Formula  Space group  Case  Theory  Calculated band gap [eV]
CaCo₄In₆ (001) surface  I4̄2m, No. 121  thickness t = 14.3 Å  HISS  0.00
In₂GaAl₂As₅ (100) surface  C2, No. 5  thickness t = 4.6 Å  GGA-PBEsol  0.00